[r²SCAN+U] lithium nickel phosphate (Pnma, orthorhombic) (remark: in its own antiferromagnetic order): net magnetization = 0.00 μB per atom
[HSEsol] orthorhombic gadolinium manganite: net magnetization = 0.60 μB per atom